extra Rh atom in borosilicate glass with four B to 15 Si, for q = +3, averaged over cells with only the lowest-energy site of each counted / r²SCAN (remark: the glass is a bond-switching model) / net Bader charge of Rh: 1.40 e / M_tot: 0.0 μB
Nb2N [P-31m], rhodium diffusion via vacancies, substituting for Nb, as a complex with a vacant Nb site / r²SCAN / QTAIM (Bader) net atomic charge of Rh at the saddle point: -0.46 e / m_Rh at the TS: 0 μB / relaxation volume at the saddle point: -3.9 Å^3 / closest Rh-N contact in the saddle-point configuration: 2.04 Å
beta-Si3N4 [P63/m], interstitial Rh, charge -3, atom: Rh with 4 Si at 2.32 to 2.46 Å and 7 N at 2.60 to 2.94 Å, part of the defect / r²SCAN (remark: metastable, as the same atoms form a lower defect) / ground-state Bader charge of Rh: -1.23 e
ZrC [Fm-3m], Rh_i diffusion / r²SCAN / QTAIM (Bader) net atomic charge of Rh at the saddle point: -0.35 e / m_Rh at the TS: 0 μB / relaxation volume at the saddle point: 23.5 Å^3 / closest Rh-C contact in the saddle-point configuration: 1.95 Å / closest Rh-Zr contact in the saddle-point configuration: 2.14 Å
excess Rh atom in non-crystalline La2O3, charge state q = +1, arithmetic mean over cells / r²SCAN (remark: a learned potential made the glass) / Bader charge of rhodium (Rh) at the saddle point of the diffusion hop: 0.43 e / net spin moment at the migration saddle point: 0.0 μB / nearest-neighbor distance of Rh at the transition state of migration: 2.00 Å / E_strain of the glass (transition state of migration): 1.07 eV
RuSi [Pm-3m], rhodium diffusion via vacancies, substituting for Ru, as a complex with a vacant Ru site / r²SCAN / QTAIM (Bader) net atomic charge of Rh at the saddle point: -0.85 e / m_Rh at the TS: 0 μB / relaxation volume at the saddle point: 3.5 Å^3 / closest Rh-Si contact in the saddle-point configuration: 2.50 Å / closest Rh-Ru contact in the saddle-point configuration: 2.86 Å